Calculated properties

Task: estimate the HSE06+BSE result for diniobium pentoxide (space group C2/m) (+3.38% shear strain between [100] and [010]).
Answer: binding energy E_bind of the lowest momentum-direct exciton 0.656 eV, excitation energy of the lowest-lying bright excitonic state 3.594 eV and refractive index at λ = 589 nm from the Bethe–Salpeter equation 2.208
Experimentally, unstrained Nb2O5 (B, C2/c) has a refractive index of 2.64 (at 632.8 nm).

Task: estimate the HSE06+BSE result for Sc2VPO8 (space group I-4m2) (at 3 GPa).
Answer: binding energy E_bind of the lowest momentum-direct exciton 0.853 eV, excitation energy of the lowest-lying bright excitonic state 3.985 eV and refractive index at λ = 589 nm from the Bethe–Salpeter equation 2.134

Q: What does HSE06+BSE give for carbon bisulfide (space group P4_2/mnm)?
A: The binding energy E_bind of the lowest momentum-direct exciton is 2.866 eV and the excitation energy of the lowest-lying bright excitonic state is 3.226 eV.

Task: estimate the HSE06+BSE result for MgLa2TiO6 (space group R-3) (on the lattice of MgLa2SnO6) (remark: doubtful).
Answer: binding energy E_bind of the lowest momentum-direct exciton 0.736 eV, excitation energy of the lowest-lying bright excitonic state 4.158 eV and refractive index at λ = 589 nm from the Bethe–Salpeter equation 2.280